scalar-relativistic Hartree-Fock predicts that an isolated pair of neutral Ge and Se atoms (lowest electronic state found, relative to the separate atoms) (remark: not checked against measurements) has a V(r = 0.6 Å) of 976.7 eV, a V(r = 0.7 Å) of 558.2 eV, a V(r = 0.8 Å) of 316.2 eV, a V(r = 0.9 Å) of 188.5 eV, a V(r = 1 Å) of 117.4 eV and a V(r = 1.1 Å) of 75.08 eV.

detailed balance with unit sticking on optB88-vdW//rev-vdW-DF2 gives H₂O adsorbed on the Mo(110) surface (remark: the same calculation in rev-vdW-DF2 missed its lab check on binding energies) a log10 of the thermal desorption rate constant k_des in s⁻¹ at 200 °C of 8.3, a log10 of the thermal desorption rate constant k_des in s⁻¹ at 300 °C of 9.4 and a log10 of the thermal desorption rate constant k_des in s⁻¹ at 400 °C of 10.1.

PBEsol on r2SCAN geometries gives the recoil ejection of Cl from the surface of initially bare Cu(111), then modified (added Cl: 1.5 per nm²) (kick along the outward normal to the Cl atom, which has 3 Cl-Cu bonds to the surface and is outermost, 0.66 nm² cell at 0 K) (remark: the same calculation in r2SCAN missed its lab check on differences between elements' cohesive energies) a neutral Cl removal energy at frozen geometry of 3.70 eV.

DFT (r2SCAN) predicts that Cl substituting for Sc at the Σ3 (112)[1-10] symmetric tilt grain boundary in L12 Al3Sc (segregant areal density 1.22 nm^-2) has a shortest Cl–Al interatomic distance of 2.57 Å, a shortest Cl–Sc interatomic distance of 2.63 Å, a Bader charge of the Cl solute of -1.01 e and a segregation-induced normal expansion of the grain boundary, relative to the undecorated boundary of 0.13 Å.

r2SCAN+rVV10 gives AlMe2Cl adsorbed on bare Cu2O(111) (coverage 0.81 per nm², intact) (remark: the surface is metastable, as it has a lower form; at best metastable, as a reacted form is lower in r2SCAN+rVV10) a maximum change in C–H bond length upon adsorption of 0.029 Å.

r2SCAN-D4//rev-vdW-DF2 gives solid HfSn(OtBu)6 (P3 molecular crystal, primitive cell of 3 formula units) (remark: the same calculation in rev-vdW-DF2 missed its lab check on differences between like compounds) a sublimation energy excluding zero-point and thermal contributions of 115.7 kJ/mol, a heat of sublimation at 298 K (approximated as static energy − 2RT) of 110.7 kJ/mol and a ΔE_disp (D4 part of the static sublimation energy) of 90.9 kJ/mol.

LAK on r2SCAN geometries predicts that an O atom (bonded to 3 In and 1 Zn; 2.84 Å from the defect) at an O vacancy holding one H (charge +1; as H on metal; the missing O was bonded to 3 In and 1 Zn; nearest metals Zn at 2.1 Å, In at 2.1 Å, In at 2.6 Å, In at 3.1 Å and In at 3.2 Å) in amorphous indium-zinc oxide (1:2 In:Zn) (remark: such values missed their lab check; a learned potential made the glass) has a ¹⁷O quadrupole coupling constant (C_Q) of -1.77 MHz.

rev-vdW-DF2 gives C2 adsorbed on Sc/Si-terminated ScSi(010) (axes c < a < b) a shortest interfacial C–Si bond, adsorbate C to surface Si of 2.01 Å, a shortest interfacial C–Sc bond, adsorbate C to surface Sc of 2.20 Å and a d(C–C) in the adsorbate of 1.33 Å.

transition-state theory on HSE06-D3(BJ)//r2SCAN+rVV10 predicts that the reaction F* + aniline → NHPh* + HF on amorphous HfO₂ with 6.7 × 10¹⁴ F atoms/cm² (1.19 nm² periodic slab, gas held at 10 Pa) (remark: r2SCAN+rVV10 missed its lab check on sticking probabilities; one patch of a glass that a learned potential made; the slab has a lower form) has a log10(k_−1/s⁻¹) for the reverse step at 250 °C of 6.4 and a log10 of the reaction probability per surface collision at 250 °C of -10.9.

r2SCAN+rVV10 predicts that the etch step (*N)2(*NH)Si(NH2) + COF2(g) → (*N)2(*NH)SiF + NH2(COF)(g) (COF2 replacing NH2) on β-phase Si₃N₄(0001) with mixed surface termination, 6.0 NH₂ plus 6.0 NH per nm² (1.50 nm^2 surface supercell) has a zero-point vibrational energy correction to the barrier from the adsorbed state of -0.04 eV, a ZPVE correction to the saddle-point energy relative to isolated reactants of 0.04 eV, a zero-point energy change upon adsorption prior to reaction of 0.08 eV and a difference in zero-point vibrational energy between the separated products and the separated reactants of 0.01 eV.

r2SCAN+rVV10 gives hydroxylated monoclinic ZrO2(-111), with 4.5 bridging OH per nm², after adsorbing 4.5 HCl per nm² (1.33 nm² cell) (remark: a rebuilt layer, which a real surface needn't reach; from a provisional projection) a mean ICOHP of the intact Zr–O back bonds before modification, for surface Zr bonded to 1 Cl of the added atoms of -3.93 eV and a mean ICOHP of remaining zirconium–oxygen back bonds after the modification at surface Zr attached to 1 added Cl of -4.01 eV.

r2SCAN+rVV10 gives one H2 molecule in porous low-k organosilicate glass (SiCOH) with two methyl groups per three Si atoms (simulated as Si₂₇C₁₈O₄₅H₅₄) (lowest-energy interstitial site of one cell, centre 3.04 Å from the nearest pristine host atom, shortest contact with the host H···O 2.78 Å, static configuration) (remark: the glass is a bond-switching model) a total Bader charge of the molecule of 0.00 e, a bond length of the molecule of 0.746 Å, a maximum displacement d_max of any glass atom of 0.05 Å and a glass-network distortion energy ΔE_dist of 0.00 eV.

DFT (r2SCAN) predicts that an In atom (neighbours O at 2.08, 2.18, 2.22 and 2.24 Å; H at 1.80 Å; nearest metal Zn at 3.00 Å; 1.8 Å from the defect) at an O vacancy holding two H (charge 0; as two H on metals; the missing O was bonded to 2 In and 1 Zn; nearest metals Zn at 1.9 Å, In at 2.0 Å, In at 2.1 Å, In at 3.1 Å and In at 3.4 Å) in amorphous In-Zn oxide (In:Zn = 1:1) (remark: such values missed their lab check, which had only other elements; a learned potential made the glass; includes a lasting rearrangement of the glass) has a C_Q (e²qQ/h) of ¹¹⁵In of -227 MHz and an EFG asymmetry parameter η of 0.17.

hybrid DFT (HSE06) predicts that an oxygen vacancy defect neighboring a silicon vacancy defect (Vac_{O}–Vac_{Si}) in sinoite (Si₂N₂O) (charge -3, spin 1/2, about C1 symmetry, nucleus: N with 3 Si at 1.72 to 1.76 Å, 1.76 Å from the atom with the most spin) has a ¹⁴N isotropic hyperfine coupling constant of 30.7 MHz, an axial part b of the ¹⁴N hyperfine interaction (A∥ = a_iso + 2b) of 4.45 MHz, a CQ(¹⁴N) of -2.09 MHz, an EFG asymmetry parameter η of 0.15, a spin density integrated over the atom's Voronoi cell of 0.089 electrons and a l = 0 projected spin population in the atom's PAW sphere of 0.011 electrons.

r2SCAN+rVV10 predicts that one Cu atom on free-standing pristine graphene, at 2% biaxial tension (at the transition state for passing through) has an absolute out-of-plane displacement from the sheet mid-plane of 0.37 Å, a net atomic charge of Cu from Bader analysis of 0.71 e, a minimum Cu–C distance of 1.85 Å and a deformation energy of the sheet of 12.37 eV.

HSE06 on r2SCAN+rVV10 geometries predicts that In-doped wurtzite AlN with In on 8.33% of cation sites ((0001) film, εxx = εyy = -2%, single SQS cell (Al₄₄In₄N₄₈), lowest unconstrained switching pathway found, 48 f.u. switched) (remark: not checked against measurements) has a ferroelectric switching energy barrier of 96.0 meV per formula unit.

ωB97M-V//r2SCAN+rVV10 predicts that the reaction O-H* + TiI4 → O-TiI3* + HI on a-SiO₂ (4.1 OH/nm²) (simulation cell cross-section 1.45 nm²) (remark: r2SCAN+rVV10 missed its lab check on barriers; a lower path may exist; one patch of a glass that a learned potential made; the slab has a lower form) has a transition-state energy relative to the adsorbed state of 0.60 eV and a transition-state energy referenced to the reactants at infinite separation of -0.30 eV.

DD-RSH-CAM gives interstitial tantalum (Taᵢ) in bixbyite In₂O₃ (remark: this charge state isn't settled) a shortest Ta–O separation, defect charge +5 of 1.93 Å and a shortest Ta–O separation, defect charge +4 of 1.93 Å.

DFT (r2SCAN) gives [0001](10-10) slip in SiC (P6₃mc) (cut between adjacent atomic planes with a spacing of 1.78 Å) a Burgers vector magnitude of the slip of 5.048 Å.

LAK on r2SCAN geometries predicts that an O atom (neighbours Ga at 1.89 Å (which has 4 O), In at 2.20 Å (5 O), In at 2.24 Å (5 O); 2.34 Å from the defect) at an O vacancy (charge +1; the missing O was bonded to 3 In; nearest metals In at 2.0 Å, In at 2.2 Å, In at 2.8 Å, Ga at 3.3 Å and Ga at 3.9 Å) in amorphous In-Ga-Zn oxide (In:Ga:Zn = 1:2:1) (remark: a learned potential made the glass; this form is never the stable one in HSE06) has a site-projected s spin magnetisation (PAW sphere) of 0.008 electrons and a p-orbital spin population in the atom's PAW sphere of 0.057 electrons.

PBEsol on r2SCAN+rVV10 geometries gives an m-Hf₀.₅Zr₀.₅O₂ (-111) slab in vacuum (P21/c, 5 cation layers) (hafnium planes alternating with zirconium planes, each surface having 1 oxygen atom(s) per 44 Å² cell replaced with 2 chlorine atoms apiece) (remark: not checked against measurements) a surface energy (mean of both faces, relative to the crystal and free HCl and H2O at 0 K) of 0.43 J/m², an energy with respect to the bulk monoclinic (P21/c) phase and isolated HCl and H₂O molecules at 0 K of 118.6 meV per cation, a reaction energy relative to the bare film per O replaced by 2 Cl, consuming HCl and releasing H₂O (negative if favorable) of -1.906 eV and an absolute vacuum-level difference between the two surfaces of 0.02 eV.

r2SCAN+rVV10 predicts that Ruddlesden-Popper-type Sr₄Hf₃O₁₀ (stress-free P21/c crystal, undistorted RP cell directions, a no longer than b) (remark: the Ruddlesden-Popper cell can't hold tilts that may lower it) has an a-axis length of 4.079 Å, a unit-cell dimension b of 4.079 Å, a lattice parameter c of 28.987 Å and a V/f.u. of 241.19 Å³.

rev-vdW-DF2 gives the band of the Hf-N stretch of N bonded to two C and Hf (mixed with the rock of CH3 bonded to N; 2 modes per cell) at the reacting site after the step O-H* + Hf(NMe2)4 → O-Hf(NMe2)3* + HNMe2 on OH/H-terminated Ge(100)-(2×1) (one of each per dimer, all OH on the same side of the dimer row) (supercell cross-section 1.3 nm²) (remark: not checked against measurements; the product may have lower forms) an integrated IR absorption intensity per cell, polarised along the surface normal of 8.9 km/mol.

r2SCAN+rVV10 gives the reaction In(CH3)3(g) + H* → In(CH3)2* + CH4(g) (exchange with a surface group; the molecule's C atom bonds to the surface group's H atom, and the rest of the molecule stays on the surface) at a surface N atom on H-covered AlN(000-1) (H on three top atoms in four, 1.00 nm² cell) (remark: not checked against measurements) a binding energy before reaction (negative if bound) of -1.76 eV, an overall reaction energy, from separated reactants to separated products of -1.33 eV, an energy change from separated reactants to products still adsorbed on the surface of -1.53 eV and an E_des of the gaseous product of 0.20 eV.